Computed values

Task: estimate the PBEsol on r2SCAN+rVV10 geometries result for a free-standing (001) film of 6 cation layers cut from antipolar orthorhombic (Pbca) ZrO2 (indexed on a 10.1 × 5.3 × 5.1 Å cell, with 5 H2O taken up on each face per 53 Å² cell) (remark: the same calculation in r2SCAN+rVV10 missed its lab check).
Answer: γ_surf (mean of both faces, relative to the crystal and free H2O at 0 K) -0.47 J/m2 and [E(slab + n H2O) − E(bare slab) − n E(H2O)]/n -1.423 eV